Calculated properties

B1 yttrium phosphide, Te-for-P substitution (Te_P), 1 in 16; WC; electronic DOS in a window of about ±0.4 eV centered on the Fermi energy 0.132 states/eV per atom
Sc₃Pd₇(100) surface in C2/m, no. 12, 14.1 Å film; HSE12s (remark: doubtful: it includes the strain energy of another functional's geometry); surface energy γ 1.5 J/m²
CrFe₂Ni₅ in I4/mmm, no. 139, neutral antisite Fe on the Ni sublattice (Fe_Ni) (next to 4 Fe and 8 Ni), 32-atom cell, from the pure elements; r2SCAN meta-GGA (remark: doubtful: it includes the strain energy of another functional's geometry); formation energy 0.1 eV
CaMgSc2Zn4 in R-3m; r2SCAN meta-GGA; lattice parameter a 4.751 Å; length of lattice vector c 23.74 Å